{"compound": "AuCl3Fr", "space_group": "I4/mmm", "system": "zinc incorporated on the gold sublattice (4-fold site), substituted fraction x = 1/8", "method": "HSE06", "remark": "doubtful", "cell spin magnetic moment [Bohr magnetons]": 1}
{"compound": "cesium scandium double molybdate (CsScMo2O8)", "space_group": "P-3m1", "system": "tantalum incorporated on the molybdenum sublattice, substituted fraction x = 1/6", "method": "HSE06", "cell spin magnetic moment [Bohr magnetons]": 1, "maximum site-projected spin moment [Bohr magnetons]": 0.633}
{"compound": "B2O6RaSn", "space_group": "R-3", "system": "phosphorus incorporated on the oxygen sublattice, substituted fraction x = 1/18", "method": "rMS-RPBEl", "cell spin magnetic moment [Bohr magnetons]": 1, "maximum site-projected spin moment [Bohr magnetons]": 0.373}
{"compound": "caesium magnesium bromide (CsMgBr3)", "space_group": "P63/mmc", "system": "neutral native bromine interstitial, 30-atom host supercell", "method": "AM05", "cell spin magnetic moment [Bohr magnetons]": 1, "maximum site-projected spin moment [Bohr magnetons]": 0.312}
{"compound": "cubic zirconium pyrovanadate", "space_group": "Pa-3", "system": "hafnium incorporated on the vanadium sublattice, substituted fraction x = 1/8", "method": "PBEsol", "cell spin magnetic moment [Bohr magnetons]": 1, "maximum site-projected spin moment [Bohr magnetons]": 0.080}
{"compound": "CrH6Na3", "space_group": "R-3", "system": "manganese incorporated on the chromium sublattice, substituted fraction x = 1/7", "method": "LDA", "cell spin magnetic moment [Bohr magnetons]": 20, "maximum site-projected spin moment [Bohr magnetons]": 2.804}
{"compound": "NbO5Ta", "space_group": "P2/m", "system": "chlorine incorporated on the oxygen sublattice (site 4 of 6), substituted fraction x = 1/20", "method": "WC", "cell spin magnetic moment [Bohr magnetons]": 1, "maximum site-projected spin moment [Bohr magnetons]": 0.353}
{"compound": "MgZn4S4Te", "space_group": "R3m", "system": "Sb substituting for S (site 3 of 4), 1 in 16", "method": "PBEsol+D3(BJ)", "remark": "doubtful", "cell spin magnetic moment [Bohr magnetons]": 0.000, "maximum site-projected spin moment [Bohr magnetons]": 0.000}
{"compound": "stannite Cu2HgSe4Sn", "space_group": "I-42m", "system": "tantalum incorporated on the tin sublattice, substituted fraction x = 1/4", "method": "r²SCAN", "remark": "doubtful", "cell spin magnetic moment [Bohr magnetons]": 0.481, "maximum site-projected spin moment [Bohr magnetons]": 0.216}
{"compound": "silicon(IV) oxide (SiO2)", "space_group": "R-3", "system": "gallium incorporated on the silicon sublattice, doped with 16.7% gallium", "method": "TASK", "cell spin magnetic moment [Bohr magnetons]": 1, "maximum site-projected spin moment [Bohr magnetons]": 0.401}
{"compound": "strontium monofluorophosphate (SrPO3F)", "space_group": "P21/c", "system": "neutral strontium-site vacancy, 24-atom host supercell", "method": "r²SCAN+D4", "cell spin magnetic moment [Bohr magnetons]": 2, "maximum site-projected spin moment [Bohr magnetons]": 0.388}
{"compound": "Bi2ClHoO4", "space_group": "P4/mmm", "system": "hafnium incorporated on the holmium sublattice, substituted fraction x = 1/4", "method": "PBEsol", "remark": "doubtful", "cell spin magnetic moment [Bohr magnetons]": 11.29, "maximum site-projected spin moment [Bohr magnetons]": 3.732}
{"compound": "O9Sc4Y2", "space_group": "Cm", "system": "titanium incorporated on the scandium sublattice (site 3 of 4), substituted fraction x = 1/8", "method": "PBEsol", "cell spin magnetic moment [Bohr magnetons]": 1, "maximum site-projected spin moment [Bohr magnetons]": 0.575}
{"compound": "half-Heusler RuSbV", "space_group": "F-43m", "system": "manganese incorporated on the ruthenium sublattice, substituted fraction x = 1/8", "method": "r²SCAN", "remark": "doubtful", "cell spin magnetic moment [Bohr magnetons]": 1, "maximum site-projected spin moment [Bohr magnetons]": 2.601}
{"compound": "BaTiAs2O8", "space_group": "C2/m", "system": "Ge substituting for As, 1 in 8", "method": "r²SCAN", "cell spin magnetic moment [Bohr magnetons]": 1, "maximum site-projected spin moment [Bohr magnetons]": 0.706}
{"compound": "HfGe2SiO8", "space_group": "C2/m", "system": "neutral Ge vacancy, 24-atom cell", "method": "r²SCAN+rVV10", "cell spin magnetic moment [Bohr magnetons]": 4, "maximum site-projected spin moment [Bohr magnetons]": 0.716}